Computed values

Within r²SCAN, C on Si's site next to interstitial H in 3C-SiC (F-43m) (3C polytype, charge 0, C3v symmetry, atom: the defect's H, with 1 C as neighbours) is found to have an Einstein wavenumber ν̃_E in the stiffest direction with the remaining atoms held fixed of 2758 cm-1, a single-atom vibrational frequency along the axis of intermediate stiffness with all other atoms frozen of 917 cm-1 and an Einstein-oscillator wavenumber ν̃_E for one atom vibrating along its axis of smallest force constant in an otherwise rigid lattice of 917 cm-1.
A carbon atom occupying an arsenic lattice site next to a tellurium atom occupying an arsenic lattice site (CAs–TeAs) in zincblende gallium arsenide (F-43m, #216) (charge 0, Cs symmetry, atom: the defect's C, with 4 Ga as neighbours) was studied in r²SCAN, where its Einstein wavenumber ν̃_E in the stiffest direction with the remaining atoms held fixed equals 570 cm-1, its single-atom vibrational frequency along the axis of intermediate stiffness with all other atoms frozen equals 547 cm-1 and its Einstein-oscillator wavenumber ν̃_E for one atom vibrating along its axis of smallest force constant in an otherwise rigid lattice equals 538 cm-1.
An aluminum atom occupying a hafnium lattice site next to a nitrogen atom occupying an oxygen lattice site (AlHf–NO) in hafnium oxide (Pca21, #29) (charge +1, at a 3-fold site of O, C1 symmetry, atom: the defect's N, with 1 O, 1 Al and 1 Hf as neighbours) was studied in r²SCAN, where its Einstein wavenumber ν̃_E in the stiffest direction with the remaining atoms held fixed equals 678 cm-1, its single-atom vibrational frequency along the axis of intermediate stiffness with all other atoms frozen equals 608 cm-1 and its Einstein-oscillator wavenumber ν̃_E for one atom vibrating along its axis of smallest force constant in an otherwise rigid lattice equals 393 cm-1.
Arsenic on a lattice site next to nitrogen on a lattice site (AsC–NC) in diamond (carbon) (charge +1, Cs symmetry, atom: the defect's N, with 2 C and 1 As as neighbours) was studied in HSE06 at r2SCAN's lattice, where its Einstein wavenumber ν̃_E in the stiffest direction with the remaining atoms held fixed equals 1074 cm-1.
A carbon atom occupying an oxygen lattice site next to an yttrium atom occupying a hafnium lattice site (CO–YHf) in ordered Hf0.5Zr0.5O2 (Pc, #7) (polar orthorhombic phase, Hf and Zr in alternate (001) planes, charge +1, at a 3-fold site of O, C1 symmetry, atom: the defect's C, with 2 O and 2 Zr as neighbours) was studied in r²SCAN, where its Einstein wavenumber ν̃_E in the stiffest direction with the remaining atoms held fixed equals 869 cm-1, its single-atom vibrational frequency along the axis of intermediate stiffness with all other atoms frozen equals 573 cm-1 and its Einstein-oscillator wavenumber ν̃_E for one atom vibrating along its axis of smallest force constant in an otherwise rigid lattice equals 532 cm-1.